DFT results

Measurements on FeP (Pnma) find an ordered moment of 0.41 μB (MnP type, for Fe, double helix). At the r²SCAN level, MnP-type FeP in Pnma shows a largest atomic moment of 1.17 μB, a magnetisation of 0.00 T, a size of the spin polarisation at Fermi level of 0.0 % and a lead of parallel spins over the best other order of -74 meV per magnetic atom.
At the r²SCAN level, CoNiP in F-43m shows a largest atomic moment of 0.75 μB, a magnetisation of 0.00 T, a size of the spin polarisation at Fermi level of 0.0 % and a lead of parallel spins over the best other order of -19 meV per magnetic atom.